* rhombohedral NaTmS₂ (0001) on tetragonal CuAlSe₂ (101): r²SCAN+rVV10 work of separation 0.240 J/m², d_min (film–substrate) 2.89 Å, interface dipole potential -0.640 eV
* fcc Pd (110) on orthorhombic Ag₃AsS₄ (010): r²SCAN+rVV10 (remark: this method failed a lab check: work of separation) work of separation 2.34 J/m²